Simulation summary

| Compound | Symmetry | System | Theory | Vacuum work function [eV] |
|---|---|---|---|---|
| tungsten molybdenum nitride (WMoN) | I-4m2 | (100) surface plane, 8.5 Å film | LDA | 4.4 |